{"formula": "LaSbO4", "sg": "C2/c", "xc": "r²SCAN", "bulk modulus [GPa]": 135}
{"formula": "Hf2NiRu", "sg": "P4/mmm", "xc": "r²SCAN", "absorption of a small sphere in water (400 to 700 nm) [μm²/μm³]": 13, "absorption of a small sphere in water (700 to 1350 nm) [μm²/μm³]": 6.6}
{"formula": "Nb6RhGa", "sg": "Pm-3", "xc": "r²SCAN", "unscreened plasma energy of free electrons [eV]": 3.34, "lowest plasmon [eV]": 20.20, "plasmonic quality −ε1/ε2 at 633 nm": 0.35, "sunlight absorbed by an opaque piece [%]": 32, "daylight through a 10 nm film [%]": 14, "mean interband ε2 from 800 to 2500 nm": 69}
{"formula": "CsCl-type ZrPd", "xc": "r²SCAN", "states at the Fermi level [per eV per atom]": 1.08}